First-principles data

Calculations on the N_O–Na_i pair in alpha-quartz silica (space group P3221) (spin-1/2 center with charge -1 and roughly C1 symmetry) with PBEsol on HSE06 geometries (remark: this charge is never the stable one) yield a total net spin on nitrogen atoms of 0.00 electrons, a total net spin on sodium atoms of 0.12 electrons, a total net spin on oxygen atoms of 0.43 electrons and a total net spin on silicon atoms of 0.44 electrons.
With DD-PBE0 on HSE06 geometries, we obtain for the Re_Si defect in β-silicon nitride (space group P63/m) (0 charge state, S = 1/2, symmetry close to Cs) a total net spin on nitrogen atoms of 0.25 electrons, a total net spin on rhenium atoms of 0.71 electrons and a total net spin on silicon atoms of 0.04 electrons.
Calculations on N on O's site next to N on O's site in cubic Y2O3 (space group Ia-3) (charge +3, spin 1/2, about C1 symmetry) with r2SCAN on HSE06 geometries yield a total net spin on nitrogen atoms of 0.85 electrons, a total net spin on oxygen atoms of 0.07 electrons and a total net spin on yttrium atoms of 0.09 electrons.